Formula, Case, Functional, net Bader charge on the Sr atom [e], Σq_Bader over the ligands [e], Displacement of the Sr atom away from the surface [Å], d_min(Sr–surface) [Å], "Nb(Sr–surface), remaining"
(111) SrF₂, "top Sr atom (originally bonded to 7 F) carrying 1 OiPr (the surface has 1 F fewer), periodic surface cell, 1.29 nm² in area", r²SCAN+rVV10, 1.71, -0.82, 0.01, 2.48, 6